{"compound": "orthorhombic MnAlSbO5", "space_group": "#55", "system": "element: Mn", "method": "PBEsol+U+V (U and V by linear response)", "energy gap at the PBEsol+U+V level [eV]": 0.43}